First-principles data

Within DFT-PBEsol, hexagonal GeO2 (+1.5% [1-100] uniaxial strain, lateral dimensions fixed) (remark: doubtful) is found to have a hole effective mass mh* harmonically averaged over directions of 5.309 m0.

Within DFT-PBE, KH [Fm-3m] is found to have an isotropic Poisson ratio (VRH) of 0.199, a longitudinal sound speed in the polycrystalline material of 4.463 km/s, a transverse wave speed cT in a polycrystalline solid of 2.736 km/s and an elastic-constant Debye temperature TD of 315.2 K.